r2SCAN predicts that the (11-23) surface of Zr6ON [P-31c] has a surface energy of 1.93 J/m².
Boltzmann equation in PET-MAD, on a structure that the potential relaxed and DFT didn't predicts that RbIn5S6 [P21/m] (temperature: 300) has a mean width of the phonons, as a share of their frequency, at 300 K by the Boltzmann equation in a learned potential of 10.30 %.
HSE06 gives ZnHf$_{2}$O$_{5}$ (zinc hafnium oxide) [Cmcm, #63] an electronic permittivity of 3.64, a lowest optical vibration at Γ of 38 cm⁻¹ and a highest vibration at Γ, with the longitudinal shift of 789 cm⁻¹.
r2SCAN gives Ag$_{2}$Pd$_{14}$Te$_{9}$ (silver palladium telluride) [I4/m, #87] (remark: without scattering by electrons; metallic, and in good metals electrons carry most of the heat; the lattice part leaves out scattering by electrons, so may be too high) a lattice thermal conductivity along a at 300 K by the Boltzmann equation in r2SCAN of 0.83 W/(m K), a lattice thermal conductivity along b at 300 K by the Boltzmann equation in r2SCAN of 0.83 W/(m K), a lattice thermal conductivity along c at 300 K by the Boltzmann equation in r2SCAN of 0.77 W/(m K), a mean lattice thermal conductivity with one isotope of each element at 300 K by the Boltzmann equation in r2SCAN of 0.81 W/(m K) and a lattice thermal conductivity in its best direction at 300 K by the Boltzmann equation in r2SCAN of 0.83 W/(m K).